Experiment gives unstrained O4 Sn1 W1 (β, P213) an optical gap of 2.91 eV (powder, microcubes). orthorhombic O4 Sn1 W1 in Pnna (+1.5% biaxial strain in the (001) plane) was studied in r2SCAN (remark: doubtful: two programs disagree under PBEsol), where its theoretical smallest direct gap equals 1.651 eV.